Computed values

[DFT-PBEsol] SnZrO3 [P4mm], -0.5% uniaxial strain along [110]: direction-averaged hole mass mh (harmonic mean) = 0.491 m₀
[MGGAC] SrPdNiSi5 [Imm2]: mean density of states in a window of roughly ±0.2 eV centred on EF = 0.268 states/eV per atom
[DFT-PBEsol] Co₂Ir₃Al₄ [Pmmm], all spins aligned parallel: mean atomic volume = 16.2 A^3/atom
[DFT (r2SCAN)] Sr₄In₃AuN₄ [I4mm], under biaxial strain of +0.75% in the (001) plane: mean atomic volume = 20.4 A^3/atom
[DFT (LDA)] NiIrCu₆ [P4/mmm], under biaxial strain of +2% in the (001) plane: mean density of states in a window of roughly ±0.2 eV centred on EF = 0.652 states/eV per atom
[DFT (r2SCAN)] LaCu₅ [F4̄3m]: calculated density = 8.326 g/cm3, mean nearest-neighbour (NN) spacing = 2.637 Å, a-axis lattice constant = 7.142 Å, average distance from the La site to its 16 nearest neighbors = 2.998 Å
[DFT-PBEsol] Sr₃Al₂Ge₂ [Immm], under biaxial strain of -2.25% in the (100) plane: mean atomic volume = 26.6 A^3/atom
[DFT-PBEsol] Rb₂CaMgBi₂ [P4̄m2]: mean atomic volume = 38.1 A^3/atom
[DFT (r2SCAN)] Cs₄RbKSb₂ [P6̄m2]: direction-averaged hole mass mh (harmonic mean) = 1.418 m₀
[r2SCAN+D3(BJ)] C₁₈H₁₄O₂S₂ [P1̄], under 2 GPa pressure: direction-averaged hole mass mh (harmonic mean) = 1.316 m₀
[DFT-PBEsol] Ni6Ge2Si [P-62m]: mean density of states in a window of roughly ±0.2 eV centred on EF = 0.357 states/eV per atom
[v2-sregTM] Sr₂Fe₄GeP₃ [Amm2], shear strain of +2.25% between the [100] and [010] directions: mean density of states in a window of roughly ±0.2 eV centred on EF = 0.558 states/eV per atom
[EAM (force field)] Co₂AgCu [P4mm]: arithmetic mean of the Voigt and Reuss shear moduli = 44.53 GPa, Young's modulus (Voigt–Reuss–Hill average) = 120.3 GPa, elastic constant C11 = 201.9 GPa, elastic constant C12 = 76.36 GPa, elastic constant C13 = 122.9 GPa, elastic constant C33 = 166.6 GPa
[PET-OMat-S (machine-learned potential)] TaTiMoPd [P4mm]: elastic constant C44 = 58.70 GPa, Voigt-Reuss-Hill Poisson ratio ν_VRH = 0.341, longitudinal sound velocity vl (polycrystalline) = 4.963 km/s, polycrystalline transverse sound velocity = 2.440 km/s, elastic-constant Debye temperature TD = 321.2 K
[PBEsol+D3(BJ)] AuTePSe [R3m] (remark: doubtful: it includes the strain energy of another functional's geometry): formation energy from the elements = 0.25 eV per atom
[MACE-MPA-0 (machine-learned potential)] CsRb3Mn2Sb4 [Amm2]: formation energy from the elements = -0.25 eV per atom
[hybrid DFT (HSE06)] V₂PdAuS₄ [P312]: calculated band-gap energy = 0.00 eV
[r2SCAN-L] CrO₃ [Pm3̄m] (remark: not the ground state): mean density of states in a window of roughly ±0.2 eV centred on EF = 0.974 states/eV per atom, Fermi-surface average of vF = 2.722 10⁵ m/s, near-EF spin polarization = 37.52 %, maximum spin magnetic moment on a single atom = 2.939 μ_B
[DFT-PBEsol] CoRu₂Sb [Fm3̄m]: formation energy from the elements = 0.13 eV per atom
[hybrid DFT (HSE06)] K₂HgTiSe₄ [I4̄2m]: calculated smallest valence-to-conduction band gap at the same k-point = 2.833 eV, arithmetic mean of the Voigt and Reuss shear moduli = 12.57 GPa, Young's modulus (Voigt–Reuss–Hill average) = 31.91 GPa, elastic constant C11 = 38.60 GPa, elastic constant C12 = 13.71 GPa, elastic constant C13 = 10.37 GPa
[hybrid DFT (HSE06)] SrCa₃Ge₄O₁₂ [Pm]: calculated smallest valence-to-conduction band gap at the same k-point = 3.564 eV
[DFT (r2SCAN)] ScTi₂FeO₆ [R3]: calculated band-gap energy = 0.00 eV
[DFT (r2SCAN)] SrMgZrVO₆ [F4̄3m]: calculated density = 4.712 g/cm3, mean nearest-neighbour (NN) spacing = 2.093 Å, a-axis lattice constant = 7.903 Å, average distance from the Mg site to its 12 nearest neighbors = 2.795 Å
[SevenNet-0 (machine-learned potential)] YPdAu4 [R3m] (remark: without LO-TO splitting): top zone-centre optical mode = 230 cm-1